Relaxed structures from a DFT study of IrH(PF3)3 adsorbed on Ir(111) precovered with 5.0 P per nm²

They can include metastable forms and reference structures, such as a clean host or a free molecule. Learned potentials proposed many of the starting structures, and made any amorphous part.

A slab (F9HIr151P11), relaxed in rev-vdW-DF2 with the first 100 atoms held:
172
Lattice="13.643 0 0 -6.8215 11.8152 0 0 0 30" pbc="T T F"
Ir 1.364 0.788 6
Ir 4.093 0.788 6
Ir 6.821 0.788 6
Ir 9.55 0.788 6
Ir 12.279 0.788 6
Ir 0 3.151 6
Ir 2.729 3.151 6
Ir 5.457 3.151 6
Ir 8.186 3.151 6
Ir 10.914 3.151 6
Ir -1.364 5.514 6
Ir 1.364 5.514 6
Ir 4.093 5.514 6
Ir 6.822 5.514 6
Ir 9.55 5.514 6
Ir -2.729 7.877 6
Ir 0 7.877 6
Ir 2.729 7.877 6
Ir 5.457 7.877 6
Ir 8.186 7.877 6
Ir -4.093 10.24 6
Ir -1.364 10.24 6
Ir 1.364 10.24 6
Ir 4.093 10.24 6
Ir 6.822 10.24 6
Ir 0 0 8.228
Ir 2.729 0 8.228
Ir 5.457 0 8.228
Ir 8.186 0 8.228
Ir 10.914 0 8.228
Ir -1.364 2.363 8.228
Ir 1.364 2.363 8.228
Ir 4.093 2.363 8.228
Ir 6.822 2.363 8.228
Ir 9.55 2.363 8.228
Ir -2.729 4.726 8.228
Ir 0 4.726 8.228
Ir 2.729 4.726 8.228
Ir 5.457 4.726 8.228
Ir 8.186 4.726 8.228
Ir -4.093 7.089 8.228
Ir -1.364 7.089 8.228
Ir 1.364 7.089 8.228
Ir 4.093 7.089 8.228
Ir 6.821 7.089 8.228
Ir -5.457 9.452 8.228
Ir -2.729 9.452 8.228
Ir 0 9.452 8.228
Ir 2.729 9.452 8.228
Ir 5.457 9.452 8.228
Ir 0 1.575 10.456
Ir 2.729 1.575 10.456
Ir 5.457 1.575 10.456
Ir 8.186 1.575 10.456
Ir 10.914 1.575 10.456
Ir -1.364 3.938 10.456
Ir 1.364 3.938 10.456
Ir 4.093 3.938 10.456
Ir 6.822 3.938 10.456
Ir 9.55 3.938 10.456
Ir -2.729 6.301 10.456
Ir 0 6.301 10.456
Ir 2.729 6.301 10.456
Ir 5.457 6.301 10.456
Ir 8.186 6.301 10.456
Ir -4.093 8.665 10.456
Ir -1.364 8.665 10.456
Ir 1.364 8.665 10.456
Ir 4.093 8.665 10.456
Ir 6.821 8.665 10.456
Ir -5.457 11.027 10.456
Ir -2.729 11.027 10.456
Ir 0 11.027 10.456
Ir 2.729 11.027 10.456
Ir 5.457 11.027 10.456
Ir 1.364 0.788 12.684
Ir 4.093 0.788 12.684
Ir 6.821 0.788 12.684
Ir 9.55 0.788 12.684
Ir 12.279 0.788 12.684
Ir 0 3.151 12.684
Ir 2.729 3.151 12.684
Ir 5.457 3.151 12.684
Ir 8.186 3.151 12.684
Ir 10.914 3.151 12.684
Ir -1.364 5.514 12.684
Ir 1.364 5.514 12.684
Ir 4.093 5.514 12.684
Ir 6.822 5.514 12.684
Ir 9.55 5.514 12.684
Ir -2.729 7.877 12.684
Ir 0 7.877 12.684
Ir 2.729 7.877 12.684
Ir 5.457 7.877 12.684
Ir 8.186 7.877 12.684
Ir -4.093 10.24 12.684
Ir -1.364 10.24 12.684
Ir 1.364 10.24 12.684
Ir 4.093 10.24 12.684
Ir 6.822 10.24 12.684
Ir 2.737 0.009 14.897
Ir 5.451 0.001 14.917
Ir 10.898 0.004 14.876
Ir -1.364 2.369 14.92
Ir 1.352 2.37 14.899
Ir 4.099 2.36 14.925
Ir 6.824 2.372 14.884
Ir 9.55 2.367 14.895
Ir 0.001 4.72 14.91
Ir 2.746 4.728 14.869
Ir 5.454 4.724 14.896
Ir 8.187 4.726 14.92
Ir 10.9 4.723 14.885
Ir -4.096 7.093 14.891
Ir -1.364 7.095 14.9
Ir 1.368 7.094 14.917
Ir 4.089 7.084 14.907
Ir 6.831 7.079 14.88
Ir -2.721 9.439 14.886
Ir 2.725 9.448 14.911
Ir -0.005 9.457 14.894
Ir 5.474 9.458 14.894
Ir 8.18 9.452 14.922
Ir 1.378 11.809 14.893
Ir 6.824 11.801 14.897
Ir 8.114 1.542 17.146
Ir 1.39 3.942 17.149
Ir 4.029 3.943 17.145
Ir 6.841 3.912 17.14
Ir 9.558 3.966 17.137
Ir -0.029 6.303 17.078
Ir 8.155 6.298 17.132
Ir 5.484 6.353 17.139
Ir -1.386 8.658 17.126
Ir 4.085 8.673 17.133
Ir -2.777 11.022 17.146
Ir 2.753 11.044 17.055
Ir 10.947 1.524 17.159
Ir -0.002 1.587 17.153
Ir 2.723 1.571 17.161
Ir 5.471 1.557 17.165
Ir -1.366 3.959 17.164
Ir -2.665 6.26 17.151
Ir 2.683 6.277 17.156
Ir -4.074 8.713 17.155
Ir 6.795 8.658 17.151
Ir -5.474 11.021 17.158
Ir 5.425 11.046 17.154
Ir 0.026 11.053 17.158
Ir 1.364 8.66 17.296
P 9.532 2.341 18.787
P 0.014 3.164 18.847
P 5.446 4.734 18.787
P -4.076 7.077 18.789
P 6.786 10.242 18.846
P 4.083 0.781 18.854
P 2.884 7.812 18.868
P -0.151 9.525 18.864
F 0.362 6.193 20.777
H 4.208 9.119 20.769
Ir 3.17 7.904 21.129
F 6.363 7.114 21.151
F 2.19 4.744 21.268
F 1.874 10.911 21.282
P 1.733 6.22 21.55
P 5.029 7.048 21.991
P 2.094 9.579 22.101
F 5.098 5.537 22.438
F 0.628 9.392 22.655
F 1.178 6.02 23.006
F 5.607 7.693 23.309
F 2.73 10.247 23.38

A slab (F9HIr151P11), relaxed in rev-vdW-DF2 with the first 100 atoms held:
172
Lattice="13.643 0 0 -6.8215 11.8152 0 0 0 30" pbc="T T F"
Ir 1.364 0.788 6
Ir 4.093 0.788 6
Ir 6.821 0.788 6
Ir 9.55 0.788 6
Ir 12.279 0.788 6
Ir 0 3.151 6
Ir 2.729 3.151 6
Ir 5.457 3.151 6
Ir 8.186 3.151 6
Ir 10.914 3.151 6
Ir -1.364 5.514 6
Ir 1.364 5.514 6
Ir 4.093 5.514 6
Ir 6.822 5.514 6
Ir 9.55 5.514 6
Ir -2.729 7.877 6
Ir 0 7.877 6
Ir 2.729 7.877 6
Ir 5.457 7.877 6
Ir 8.186 7.877 6
Ir -4.093 10.24 6
Ir -1.364 10.24 6
Ir 1.364 10.24 6
Ir 4.093 10.24 6
Ir 6.822 10.24 6
Ir 0 0 8.228
Ir 2.729 0 8.228
Ir 5.457 0 8.228
Ir 8.186 0 8.228
Ir 10.914 0 8.228
Ir -1.364 2.363 8.228
Ir 1.364 2.363 8.228
Ir 4.093 2.363 8.228
Ir 6.822 2.363 8.228
Ir 9.55 2.363 8.228
Ir -2.729 4.726 8.228
Ir 0 4.726 8.228
Ir 2.729 4.726 8.228
Ir 5.457 4.726 8.228
Ir 8.186 4.726 8.228
Ir -4.093 7.089 8.228
Ir -1.364 7.089 8.228
Ir 1.364 7.089 8.228
Ir 4.093 7.089 8.228
Ir 6.821 7.089 8.228
Ir -5.457 9.452 8.228
Ir -2.729 9.452 8.228
Ir 0 9.452 8.228
Ir 2.729 9.452 8.228
Ir 5.457 9.452 8.228
Ir 0 1.575 10.456
Ir 2.729 1.575 10.456
Ir 5.457 1.575 10.456
Ir 8.186 1.575 10.456
Ir 10.914 1.575 10.456
Ir -1.364 3.938 10.456
Ir 1.364 3.938 10.456
Ir 4.093 3.938 10.456
Ir 6.822 3.938 10.456
Ir 9.55 3.938 10.456
Ir -2.729 6.301 10.456
Ir 0 6.301 10.456
Ir 2.729 6.301 10.456
Ir 5.457 6.301 10.456
Ir 8.186 6.301 10.456
Ir -4.093 8.665 10.456
Ir -1.364 8.665 10.456
Ir 1.364 8.665 10.456
Ir 4.093 8.665 10.456
Ir 6.821 8.665 10.456
Ir -5.457 11.027 10.456
Ir -2.729 11.027 10.456
Ir 0 11.027 10.456
Ir 2.729 11.027 10.456
Ir 5.457 11.027 10.456
Ir 1.364 0.788 12.684
Ir 4.093 0.788 12.684
Ir 6.821 0.788 12.684
Ir 9.55 0.788 12.684
Ir 12.279 0.788 12.684
Ir 0 3.151 12.684
Ir 2.729 3.151 12.684
Ir 5.457 3.151 12.684
Ir 8.186 3.151 12.684
Ir 10.914 3.151 12.684
Ir -1.364 5.514 12.684
Ir 1.364 5.514 12.684
Ir 4.093 5.514 12.684
Ir 6.822 5.514 12.684
Ir 9.55 5.514 12.684
Ir -2.729 7.877 12.684
Ir 0 7.877 12.684
Ir 2.729 7.877 12.684
Ir 5.457 7.877 12.684
Ir 8.186 7.877 12.684
Ir -4.093 10.24 12.684
Ir -1.364 10.24 12.684
Ir 1.364 10.24 12.684
Ir 4.093 10.24 12.684
Ir 6.822 10.24 12.684
Ir 2.737 0.01 14.891
Ir 5.445 0.001 14.906
Ir 10.901 0.008 14.875
Ir -1.366 2.388 14.938
Ir 1.35 2.37 14.885
Ir 4.095 2.362 14.919
Ir 6.822 2.379 14.873
Ir 9.555 2.372 14.891
Ir -2.725 4.729 14.925
Ir 0 4.727 14.933
Ir 2.747 4.725 14.861
Ir 5.456 4.726 14.889
Ir 8.196 4.722 14.912
Ir -4.086 7.087 14.912
Ir -1.369 7.09 14.93
Ir 1.359 7.088 14.938
Ir 4.088 7.084 14.906
Ir 6.829 7.078 14.879
Ir -2.717 9.436 14.873
Ir 2.729 9.447 14.911
Ir -0.005 9.454 14.885
Ir 5.478 9.456 14.888
Ir 8.183 9.451 14.918
Ir 1.381 11.81 14.88
Ir 6.828 11.794 14.886
Ir 8.094 1.536 17.104
Ir 10.948 1.525 17.145
Ir -0.011 1.564 17.104
Ir 1.403 3.937 17.119
Ir 4.035 3.946 17.143
Ir 6.834 3.915 17.134
Ir 2.702 6.285 17.139
Ir 5.477 6.348 17.148
Ir 8.139 6.289 17.102
Ir -4.075 8.714 17.134
Ir -1.382 8.693 17.113
Ir 4.091 8.672 17.138
Ir -2.783 11.02 17.14
Ir 2.756 11.049 17.051
Ir 5.427 11.04 17.146
Ir 0.022 11.07 17.123
Ir 2.721 1.573 17.156
Ir 5.461 1.561 17.154
Ir 9.549 3.961 17.15
Ir -0.026 6.32 17.15
Ir 6.794 8.659 17.153
Ir -5.473 11.023 17.157
Ir -2.697 6.276 17.317
Ir 1.392 8.674 17.263
Ir -1.362 3.975 17.369
P 9.476 2.273 18.745
P 4.079 0.777 18.846
P 0.184 3.01 18.847
P 5.449 4.728 18.797
P 9.35 7.164 18.815
P -0.081 9.581 18.827
P 6.787 10.252 18.844
H 0.075 6.592 18.866
P 2.872 7.803 18.873
Ir -1.263 5.727 19.683
F -2.526 8.918 20.446
F 1.927 5.008 20.535
F 9.448 4.55 20.889
P 11.01 4.47 20.934
P -1.781 7.609 20.899
F 11.242 2.921 20.954
P 0.449 5.103 21.04
F -0.624 8.29 21.717
F 0.352 3.784 21.892
F -2.736 7.29 22.114
F 0.72 6.074 22.25
F -2.455 4.688 22.483

A slab (F9HIr151P11), relaxed in rev-vdW-DF2 with the first 100 atoms held:
172
Lattice="13.643 0 0 -6.8215 11.8152 0 0 0 30" pbc="T T F"
Ir 1.364 0.788 6
Ir 4.093 0.788 6
Ir 6.821 0.788 6
Ir 9.55 0.788 6
Ir 12.279 0.788 6
Ir 0 3.151 6
Ir 2.729 3.151 6
Ir 5.457 3.151 6
Ir 8.186 3.151 6
Ir 10.914 3.151 6
Ir -1.364 5.514 6
Ir 1.364 5.514 6
Ir 4.093 5.514 6
Ir 6.822 5.514 6
Ir 9.55 5.514 6
Ir -2.729 7.877 6
Ir 0 7.877 6
Ir 2.729 7.877 6
Ir 5.457 7.877 6
Ir 8.186 7.877 6
Ir -4.093 10.24 6
Ir -1.364 10.24 6
Ir 1.364 10.24 6
Ir 4.093 10.24 6
Ir 6.822 10.24 6
Ir 0 0 8.228
Ir 2.729 0 8.228
Ir 5.457 0 8.228
Ir 8.186 0 8.228
Ir 10.914 0 8.228
Ir -1.364 2.363 8.228
Ir 1.364 2.363 8.228
Ir 4.093 2.363 8.228
Ir 6.822 2.363 8.228
Ir 9.55 2.363 8.228
Ir -2.729 4.726 8.228
Ir 0 4.726 8.228
Ir 2.729 4.726 8.228
Ir 5.457 4.726 8.228
Ir 8.186 4.726 8.228
Ir -4.093 7.089 8.228
Ir -1.364 7.089 8.228
Ir 1.364 7.089 8.228
Ir 4.093 7.089 8.228
Ir 6.821 7.089 8.228
Ir -5.457 9.452 8.228
Ir -2.729 9.452 8.228
Ir 0 9.452 8.228
Ir 2.729 9.452 8.228
Ir 5.457 9.452 8.228
Ir 0 1.575 10.456
Ir 2.729 1.575 10.456
Ir 5.457 1.575 10.456
Ir 8.186 1.575 10.456
Ir 10.914 1.575 10.456
Ir -1.364 3.938 10.456
Ir 1.364 3.938 10.456
Ir 4.093 3.938 10.456
Ir 6.822 3.938 10.456
Ir 9.55 3.938 10.456
Ir -2.729 6.301 10.456
Ir 0 6.301 10.456
Ir 2.729 6.301 10.456
Ir 5.457 6.301 10.456
Ir 8.186 6.301 10.456
Ir -4.093 8.665 10.456
Ir -1.364 8.665 10.456
Ir 1.364 8.665 10.456
Ir 4.093 8.665 10.456
Ir 6.821 8.665 10.456
Ir -5.457 11.027 10.456
Ir -2.729 11.027 10.456
Ir 0 11.027 10.456
Ir 2.729 11.027 10.456
Ir 5.457 11.027 10.456
Ir 1.364 0.788 12.684
Ir 4.093 0.788 12.684
Ir 6.821 0.788 12.684
Ir 9.55 0.788 12.684
Ir 12.279 0.788 12.684
Ir 0 3.151 12.684
Ir 2.729 3.151 12.684
Ir 5.457 3.151 12.684
Ir 8.186 3.151 12.684
Ir 10.914 3.151 12.684
Ir -1.364 5.514 12.684
Ir 1.364 5.514 12.684
Ir 4.093 5.514 12.684
Ir 6.822 5.514 12.684
Ir 9.55 5.514 12.684
Ir -2.729 7.877 12.684
Ir 0 7.877 12.684
Ir 2.729 7.877 12.684
Ir 5.457 7.877 12.684
Ir 8.186 7.877 12.684
Ir -4.093 10.24 12.684
Ir -1.364 10.24 12.684
Ir 1.364 10.24 12.684
Ir 4.093 10.24 12.684
Ir 6.822 10.24 12.684
Ir 2.737 0.009 14.897
Ir 5.451 0.001 14.917
Ir 10.898 0.004 14.876
Ir -1.364 2.369 14.92
Ir 1.352 2.37 14.899
Ir 4.099 2.36 14.925
Ir 6.824 2.372 14.884
Ir 9.55 2.367 14.895
Ir 0.001 4.72 14.91
Ir 2.746 4.728 14.869
Ir 5.454 4.724 14.896
Ir 8.187 4.726 14.92
Ir 10.9 4.723 14.885
Ir -1.364 7.095 14.9
Ir 1.368 7.094 14.917
Ir 4.089 7.084 14.907
Ir 6.831 7.079 14.88
Ir 9.547 7.093 14.891
Ir -2.721 9.439 14.886
Ir 2.725 9.448 14.911
Ir -0.005 9.457 14.894
Ir 5.474 9.458 14.894
Ir 8.18 9.452 14.922
Ir 1.378 11.809 14.893
Ir 6.824 11.801 14.897
Ir 8.114 1.542 17.146
Ir 1.39 3.942 17.149
Ir 4.029 3.943 17.145
Ir 6.841 3.912 17.14
Ir 9.558 3.966 17.137
Ir -0.029 6.303 17.078
Ir 8.155 6.298 17.132
Ir 5.484 6.353 17.139
Ir -1.386 8.658 17.126
Ir 4.085 8.673 17.133
Ir -2.777 11.022 17.146
Ir 2.753 11.044 17.055
Ir 10.947 1.524 17.159
Ir -0.002 1.587 17.153
Ir 2.723 1.571 17.161
Ir 5.471 1.557 17.165
Ir -1.366 3.959 17.164
Ir -2.666 6.26 17.151
Ir 2.683 6.278 17.156
Ir -4.074 8.714 17.155
Ir 6.795 8.658 17.151
Ir -5.474 11.021 17.158
Ir 5.425 11.046 17.154
Ir 0.025 11.053 17.158
Ir 1.364 8.66 17.296
P 9.532 2.341 18.787
P 0.014 3.164 18.847
P 5.446 4.734 18.787
P -4.076 7.077 18.789
P 6.786 10.242 18.846
P 4.083 0.781 18.854
P 2.883 7.812 18.868
P -0.152 9.525 18.864
F 0.373 6.172 20.787
H 4.191 9.132 20.771
F 6.367 7.134 21.137
Ir 3.168 7.904 21.13
F 2.22 4.734 21.243
F 1.847 10.899 21.308
P 1.752 6.202 21.546
P 5.038 7.066 21.984
P 2.074 9.561 22.114
F 5.119 5.557 22.439
F 0.608 9.354 22.659
F 1.213 5.98 23.005
F 5.62 7.723 23.295
F 2.699 10.22 23.403

A slab (F9HIr151P11), relaxed in rev-vdW-DF2 with the first 100 atoms held:
172
Lattice="13.643 0 0 -6.8215 11.8152 0 0 0 30" pbc="T T F"
Ir 1.364 0.788 6
Ir 4.093 0.788 6
Ir 6.821 0.788 6
Ir 9.55 0.788 6
Ir 12.279 0.788 6
Ir 0 3.151 6
Ir 2.729 3.151 6
Ir 5.457 3.151 6
Ir 8.186 3.151 6
Ir 10.914 3.151 6
Ir -1.364 5.514 6
Ir 1.364 5.514 6
Ir 4.093 5.514 6
Ir 6.822 5.514 6
Ir 9.55 5.514 6
Ir -2.729 7.877 6
Ir 0 7.877 6
Ir 2.729 7.877 6
Ir 5.457 7.877 6
Ir 8.186 7.877 6
Ir -4.093 10.24 6
Ir -1.364 10.24 6
Ir 1.364 10.24 6
Ir 4.093 10.24 6
Ir 6.822 10.24 6
Ir 0 0 8.228
Ir 2.729 0 8.228
Ir 5.457 0 8.228
Ir 8.186 0 8.228
Ir 10.914 0 8.228
Ir -1.364 2.363 8.228
Ir 1.364 2.363 8.228
Ir 4.093 2.363 8.228
Ir 6.822 2.363 8.228
Ir 9.55 2.363 8.228
Ir -2.729 4.726 8.228
Ir 0 4.726 8.228
Ir 2.729 4.726 8.228
Ir 5.457 4.726 8.228
Ir 8.186 4.726 8.228
Ir -4.093 7.089 8.228
Ir -1.364 7.089 8.228
Ir 1.364 7.089 8.228
Ir 4.093 7.089 8.228
Ir 6.821 7.089 8.228
Ir -5.457 9.452 8.228
Ir -2.729 9.452 8.228
Ir 0 9.452 8.228
Ir 2.729 9.452 8.228
Ir 5.457 9.452 8.228
Ir 0 1.575 10.456
Ir 2.729 1.575 10.456
Ir 5.457 1.575 10.456
Ir 8.186 1.575 10.456
Ir 10.914 1.575 10.456
Ir -1.364 3.938 10.456
Ir 1.364 3.938 10.456
Ir 4.093 3.938 10.456
Ir 6.822 3.938 10.456
Ir 9.55 3.938 10.456
Ir -2.729 6.301 10.456
Ir 0 6.301 10.456
Ir 2.729 6.301 10.456
Ir 5.457 6.301 10.456
Ir 8.186 6.301 10.456
Ir -4.093 8.665 10.456
Ir -1.364 8.665 10.456
Ir 1.364 8.665 10.456
Ir 4.093 8.665 10.456
Ir 6.821 8.665 10.456
Ir -5.457 11.027 10.456
Ir -2.729 11.027 10.456
Ir 0 11.027 10.456
Ir 2.729 11.027 10.456
Ir 5.457 11.027 10.456
Ir 1.364 0.788 12.684
Ir 4.093 0.788 12.684
Ir 6.821 0.788 12.684
Ir 9.55 0.788 12.684
Ir 12.279 0.788 12.684
Ir 0 3.151 12.684
Ir 2.729 3.151 12.684
Ir 5.457 3.151 12.684
Ir 8.186 3.151 12.684
Ir 10.914 3.151 12.684
Ir -1.364 5.514 12.684
Ir 1.364 5.514 12.684
Ir 4.093 5.514 12.684
Ir 6.822 5.514 12.684
Ir 9.55 5.514 12.684
Ir -2.729 7.877 12.684
Ir 0 7.877 12.684
Ir 2.729 7.877 12.684
Ir 5.457 7.877 12.684
Ir 8.186 7.877 12.684
Ir -4.093 10.24 12.684
Ir -1.364 10.24 12.684
Ir 1.364 10.24 12.684
Ir 4.093 10.24 12.684
Ir 6.822 10.24 12.684
Ir 2.737 0.009 14.896
Ir 5.451 0.001 14.916
Ir 10.898 0.004 14.875
Ir -1.365 2.367 14.921
Ir 1.352 2.369 14.899
Ir 4.099 2.36 14.925
Ir 6.825 2.372 14.881
Ir 9.55 2.368 14.896
Ir 0.001 4.72 14.911
Ir 2.746 4.721 14.864
Ir 5.455 4.725 14.897
Ir 8.186 4.727 14.916
Ir 10.9 4.724 14.883
Ir -1.364 7.096 14.9
Ir 1.368 7.093 14.92
Ir 4.089 7.085 14.912
Ir 6.831 7.079 14.88
Ir 9.547 7.093 14.89
Ir -2.72 9.439 14.886
Ir 2.727 9.446 14.92
Ir -0.006 9.458 14.893
Ir 5.473 9.458 14.893
Ir 8.18 9.452 14.922
Ir 1.379 11.809 14.891
Ir 6.824 11.801 14.897
Ir 8.116 1.544 17.147
Ir 1.391 3.943 17.147
Ir 4.031 3.947 17.148
Ir 6.84 3.913 17.139
Ir 9.558 3.969 17.129
Ir -2.664 6.262 17.149
Ir -0.03 6.305 17.079
Ir 2.685 6.281 17.145
Ir 8.155 6.298 17.131
Ir 5.484 6.354 17.145
Ir -1.384 8.66 17.129
Ir -2.776 11.022 17.144
Ir 2.753 11.045 17.056
Ir 10.945 1.525 17.163
Ir -0.001 1.587 17.154
Ir 2.723 1.572 17.161
Ir 5.472 1.558 17.165
Ir -1.363 3.961 17.162
Ir -4.074 8.713 17.155
Ir 4.079 8.667 17.152
Ir 6.794 8.659 17.151
Ir -5.472 11.023 17.156
Ir 5.426 11.044 17.154
Ir 0.027 11.056 17.159
Ir 1.368 8.659 17.299
P 9.538 2.366 18.775
P 0.016 3.168 18.848
P 5.454 4.737 18.791
P -4.075 7.076 18.788
P 6.792 10.243 18.844
P 4.082 0.779 18.852
P 2.853 7.784 18.886
P -0.151 9.537 18.867
F 3.349 11.034 20.615
H 8.61 3.815 20.817
F 12.133 0.495 21.098
Ir 9.439 2.424 21.057
F -2.23 5.057 21.125
F 6.169 2.317 21.186
P 10.592 0.517 21.397
F 7.106 0.181 21.727
P 7.479 1.713 21.818
P 10.864 3.852 21.982
F -1.409 3.344 22.576
F 3.808 11.718 22.844
F 10.377 4.703 23.215
F 7.093 1.93 23.332
